{"compound": "YbBO3", "space_group": "R-3c", "method": "DFT (r2SCAN)", "electron mass (in the ab plane) [m_e]": 23, "electron mass (along c) [m_e]": 21}